First-principles data

At the transition-state theory on rev-vdW-DF2//r2SCAN+rVV10 level, bis(ethylbenzene)molybdenum adsorbed on methyl-functionalized amorphous SiO₂ (model of SiOCH) with 2.8 Si-CH₃/nm² and 1.4 OH/nm² (1.45 nm² surface unit cell, gas-phase pressure of 10 Pa) (remark: not checked against measurements; one patch of a glass that a learned potential made; the slab may have a lower form) shows a log10 of the equilibrium fractional coverage by the intact molecule, ignoring reactions (250 °C) of -7.7.